Simulation summary

At the CCSD(T)//ωB97X-D3(BJ) level, the exchange reaction SiHBr₃(g) + BH₃(g) → SiH₂Br₂(g) + BH₂Br(g) (remark: not checked against measurements; its basis overbinds saddles with such heavy atoms, so the barrier is probably too low) shows a ΔH‡ (298 K, singlet path, vs. separated reactants) of 54.7 kJ mol⁻¹.
According to CCSD(T)//ωB97X-D3(BJ), the gas-phase protonolysis Si(CH₃)₂(N(CH₃)₂)(NH₂) + NH₃ → Si(CH₃)(N(CH₃)₂)(NH₂)₂ + CH₄ (remark: the same calculation in ωB97M-V missed its lab check on activation energies) has a ΔH‡ (298 K, singlet path, vs. separated reactants) of 198.5 kJ mol⁻¹.
According to PW6B95-D3(BJ)//ωB97X-D3(BJ), the gas-phase silylation Ni(dmap)2 + Si2H6 → Ni(SiH3)(dmap) + SiH3OCH(CH2N(CH3)2)(CH3) (dmap: 1-dimethylamino-2-propoxide) (remark: not checked against measurements; the saddle lies below the separated products; spin-contaminated) has a ΔH‡ (298 K, singlet path, vs. separated reactants) of 46.9 kJ mol⁻¹.
At the ωB97M-V//ωB97X-D3(BJ) level, the gas-phase proton-transfer reaction Sn(CH₃)₄ + HI → Sn(CH₃)₃I + CH₄ (remark: this method missed its lab check on activation energies) shows a ΔH‡ (298 K, singlet path, vs. separated reactants) of 80.2 kJ mol⁻¹.
According to r2SCAN-D4//ωB97X-D3(BJ), the gas-phase reaction of Rh(C₂H₄)₂(acac) with HF to give RhH(C₂H₄)₂(acac)F (acac: acetylacetonate) (remark: the same calculation in ωB97M-V missed its lab check on activation energies) has a ΔH‡ (298 K, singlet path, vs. separated reactants) of 116.1 kJ mol⁻¹.
At the PBE0-D3(BJ)//ωB97X-D3(BJ) level, the gas-phase reaction Hf(N(CH3)2)3Cp + HOSiH2OSiH2OH → Hf(OSiH2OSiH2OH)(N(CH3)2)2Cp + HN(CH3)2 (path: direct proton transfer from the second OH; second reactant: a molecular model of a pair of neighbouring silanols; surface modeled: silica) (remark: not checked against measurements) shows a ΔH‡ (298 K, singlet path, vs. separated reactants) of -56.6 kJ mol⁻¹.
At the CCSD(T)//ωB97X-D3(BJ) level, the gas-phase protolysis WCl4I + HI → WCl3I2 + HCl (remark: the same calculation in ωB97M-V missed its lab check on activation energies; strong spin-orbit coupling is left out; its basis overbinds saddles with such heavy atoms, so the barrier is probably too low) shows a ΔH‡(298 K) relative to separated reactants on the doublet surface of 11.6 kJ mol⁻¹.
At the r2SCAN-D4//ωB97X-D3(BJ) level, the gas-phase protolysis RuO(OH)F3 + H2O → RuO(OH)2F2 + HF (remark: the same calculation in ωB97M-V missed its lab check on activation energies) shows a ΔH‡ (298 K, singlet path, vs. separated reactants) of -8.0 kJ mol⁻¹.
According to ωB97M-V//ωB97X-D3(BJ), the formation of Nb(CH₂)(CH₃)₂Cl₂ and CH₄ from Nb(CH₃)₃Cl₂ and CH₃ via gas-phase abstraction (remark: this method missed its lab check on activation energies) has a ΔH‡(298 K) relative to separated reactants on the doublet surface of 35.2 kJ mol⁻¹.
According to r2SCAN-D4//ωB97X-D3(BJ), the exchange reaction WCl₆(g) + GeH₄(g) → WHCl₅(g) + GeH₃Cl(g) (remark: not checked against measurements; part of the path wasn't followed, so the barrier may be higher) has a ΔH‡ (298 K, singlet path, vs. separated reactants) of 113.6 kJ mol⁻¹.
According to PBE0-D3(BJ)//ωB97X-D3(BJ), the gas-phase protolysis Pt(CH3)2(cod) + CH3CH(CH3)OH → Pt(CH3CH(CH3)O)(CH3)(cod) + CH4 (cod: 1,5-cyclooctadiene) (remark: the same calculation in ωB97M-V missed its lab check on activation energies) has a ΔH‡ (298 K, singlet path, vs. separated reactants) of 112.4 kJ mol⁻¹.
At the PW6B95-D3(BJ)//ωB97X-D3(BJ) level, the gas-phase proton-transfer reaction B(CH₃)₂(OCH₃) + CH₃OH → B(CH₃)(OCH₃)₂ + CH₄ (remark: the same calculation in ωB97M-V missed its lab check on activation energies) shows a ΔH‡ (298 K, singlet path, vs. separated reactants) of 117.1 kJ mol⁻¹.
At the PW6B95-D3(BJ)//ωB97X-D3(BJ) level, the gas-phase abstraction Sn(CH3)4 + Cl → Sn(CH2)(CH3)3 + HCl (remark: the same calculation in ωB97M-V missed its lab check on activation energies; the saddle lies below the separated products) shows a ΔH‡(298 K) relative to separated reactants on the doublet surface of -25.8 kJ mol⁻¹.
According to PW6B95-D3(BJ)//ωB97X-D3(BJ), the gas-phase proton-transfer reaction TiCl₄ + HBr → TiBrCl₃ + HCl (remark: the same calculation in ωB97M-V missed its lab check on activation energies) has a ΔH‡ (298 K, singlet path, vs. separated reactants) of 50.9 kJ mol⁻¹.
At the ωB97M-V//ωB97X-D3(BJ) level, the exchange reaction MoH(O)₂F(g) + SiH₄(g) → MoH₂(O)₂(g) + SiH₃F(g) (remark: not checked against measurements) shows a ΔH‡ (298 K, singlet path, vs. separated reactants) of 60.8 kJ mol⁻¹.
At the ωB97M-V//ωB97X-D3(BJ) level, the gas-phase proton-transfer reaction Mo(OH)₂Cl₂ + H₂O → Mo(OH)₃Cl + HCl (remark: this method missed its lab check on activation energies; the saddle lies below the separated products) shows a ΔH‡(298 K) relative to separated reactants on the triplet surface of -12.2 kJ mol⁻¹.